When Cs5Cl4I [P4/mmm] is calculated with DFT-LDA (remark: doubtful: it includes the strain energy of another functional's geometry), the formation energy is -2.0 eV atom⁻¹.

When monoclinic FeZnAsCl [Cm] (-2.4% biaxial strain in the (001) plane) is calculated with PBE+D3(BJ), the net magnetization is 0.0 μB/atom.

When tetragonal Sr₂MnO₄ [I4/mmm] (+2% uniaxial strain along [110], other dimensions held) is calculated with DFT (r2SCAN), the ⟨d_NN⟩ is 2.094 angstrom, the min. O–1NN distance is 1.913 angstrom and the maximum distance from O to its first-shell neighbors is 1.938 angstrom.

We ran r²SCAN+rVV10 on rhombohedral Lu₄IrAuAg₂ [R-3m] (-2.4% uniaxial strain along [0001]) and found that its DOS within ~0.2 eV of E_F is 0.522 states/eV per atom.

When monoclinic Ru₂Ni [C2/m] is calculated with DFT (PBEsol), the formation energy is 0.1 eV atom⁻¹.

We ran DFT (PBEsol) on rhombohedral ordered LuGa₀.₅Al₀.₅O₃ [R3] and found that its formation energy is -3.2 eV atom⁻¹.

When BaSrHf2O6 [P4/nbm] is calculated with DFT (PBE) (remark: doubtful), the direction-averaged hole mass m_h (harmonic mean) is 2.004 mₑ.

When hexagonal molybdenum phosphide [P6₃/mmc] (+2% biaxial strain in the (0001) plane) is calculated with SevenNet-l3i5 (machine-learned potential), the lowest zone-centre optic mode frequency (negative when imaginary) is 105.6 1/cm.